PET-OMat-S (machine-learned potential) gives GaInN2 (P3m1, No. 156) ((10-10)-plane biaxial strain: +2%) (remark: without LO-TO splitting) a highest optical phonon frequency at Γ of 593 cm⁻¹.

DFT-PBEsol gives MoN2W (P-3m1, No. 164) (remark: without LO-TO splitting) a highest optical phonon frequency at Γ of 633 cm⁻¹.

SevenNet-0 (machine-learned potential) predicts that V3W (Fm-3m, No. 225) (remark: without LO-TO splitting) has a highest optical phonon frequency at Γ of 188 cm⁻¹.

DFT-PBE gives O2Sc2Se (I4/mmm, No. 139) (remark: without LO-TO splitting) a highest optical phonon frequency at Γ of 587 cm⁻¹.

DFT-PBE gives hcp Fe (P63/mmc, No. 194) ([11-20] axis strained uniaxially by -3%) (remark: doubtful; without LO-TO splitting) a highest optical phonon frequency at Γ of 321 cm⁻¹.

SevenNet-0 (machine-learned potential) gives CoNiPd (P3m1, No. 156) (remark: without LO-TO splitting) a highest optical phonon frequency at Γ of 271 cm⁻¹.

PET-OMat-S (machine-learned potential) predicts that Cd5HgSe5Te (P3m1, No. 156) (remark: without LO-TO splitting) has a highest optical phonon frequency at Γ of 180 cm⁻¹.

MACE-MPA-0 (machine-learned potential) predicts that BaSrBi4O12 (P2/m) (remark: without LO-TO splitting) has a highest optical phonon frequency at Γ of 580 cm⁻¹.

PET-OMAD-S+D3(BJ) (machine-learned potential) gives CdSe2Zn (R3m, No. 160) ((0001)-plane biaxial strain: -1%) (remark: without LO-TO splitting) a highest optical phonon frequency at Γ of 224 cm⁻¹.

DFT-PBE gives a freestanding sheet of SeTeW (remark: without LO-TO splitting) a highest optical phonon frequency at Γ of 272 cm⁻¹.

DFT-PBE gives CuPt-ordered AlAs2Ga (remark: without LO-TO splitting) a highest optical phonon frequency at Γ of 349 cm⁻¹.

DFT-PBE gives Al2C4Ta3W3 (P-3m1, No. 164) (remark: without LO-TO splitting) a highest optical phonon frequency at Γ of 690 cm⁻¹.